[GGA-PBE] wurtzite GaP (P63mc), (10-10) surface, 10.1 Å film: surface energy σ = 0.6 J/m^2; vs experimental value: GaP (F-43m): surface energy = 1.5 J/m² (single crystal, (110) face, indentation bend fracture)
[PBE+D3(BJ)-ATM] (11-20)-oriented wurtzite AlAs surface, 6.0 Å thick: surface energy σ = 0.9 J/m^2
[GGA-PBEsol] (101)-oriented ZrGeSb surface (P4/nmm), 3.5 Å thick: surface energy σ = 1.3 J/m^2
[PET-MAD-S 1.6 (machine-learned potential)] (11-20)-oriented InGaSbBi surface (R3m), 9.1 Å thick: surface energy σ = 0.4 J/m^2
[BLYP] (11-20)-oriented ordered PbS₀.₈Se₀.₂ surface (R-3m), 4.3 Å thick (remark: doubtful: it includes the strain energy of another functional's geometry): surface energy σ = 0.1 J/m^2
[DFT-LDA] (11-20)-oriented ordered InAs₀.₈Sb₀.₂ surface (R3m), 8.7 Å thick (remark: doubtful: it includes the strain energy of another functional's geometry): surface energy σ = 0.6 J/m^2
[GGA-PBEsol] MgSn₂Br₆ (magnesium tin bromide) (P-31m), (10-10)-oriented surface, 6.2 Å thick: surface energy σ = 0.2 J/m^2
[PET-OMAD-S (machine-learned potential)] InAlNSb (P3m1), (11-20) surface, 9.7 Å film: surface energy σ = 0.2 J/m^2
[PBE+D3(BJ)] (010)-oriented ordered GaAs₀.₅P₀.₅ surface (Cm), 17.6 Å thick (remark: doubtful: it includes the strain energy of another functional's geometry): surface energy σ = 0.8 J/m^2
[GGA-PBE] PtCu₅ intermetallic (C2/m), (100)-oriented surface, 12.9 Å thick: surface energy σ = 1.3 J/m^2
[PBE+D4] (101)-oriented Bi₂O₂Te surface (I4/mmm), 3.8 Å thick (remark: doubtful: it includes the strain energy of another functional's geometry): surface energy σ = 0.6 J/m^2
[GGA-PBE] (11-20)-oriented Ga₂CO surface (R3m), 4.9 Å thick (remark: doubtful: it includes the strain energy of another functional's geometry): surface energy σ = 1.2 J/m^2